compound	space group	theory	result
AgMnP<sub>2</sub>Se<sub>6</sub>	C2, No. 5	r²SCAN+rVV10	minimum phosphorus–selenium bond distance d<sub>min</sub> 2.19 Å; minimum manganese–selenium bond distance d<sub>min</sub> 2.62 Å; minimum silver–selenium bond distance d<sub>min</sub> 2.83 Å
TlUS<sub>3</sub>	Pm-3m, No. 221	r²SCAN+rVV10	minimum uranium–sulfur bond distance d<sub>min</sub> 2.58 Å; minimum thallium–sulfur bond distance d<sub>min</sub> 3.65 Å
CrPt<sub>8</sub>Cu<sub>2</sub>	C2/m, No. 12	r2SCAN	electron occupation of the 3d subshell per chromium atom 4.9; centroid of the occupied Cr 3d PDOS (E<sub>F</sub> = 0) -2.14 eV; electron occupation of the 5d subshell per platinum atom 9.0; centroid of the occupied Pt 5d PDOS (E<sub>F</sub> = 0) -3.47 eV; electron occupation of the 3d subshell per copper atom 9.7; centroid of the occupied Cu 3d PDOS (E<sub>F</sub> = 0) -2.35 eV
Dy4Ir7Ge6	Im-3m	r2SCAN	G-modulus 106 GPa; Young's modulus 264 GPa; Poisson ratio 0.25; ρ 13.9 g cm⁻³; bulk modulus (K) 174 GPa; A^U 0.04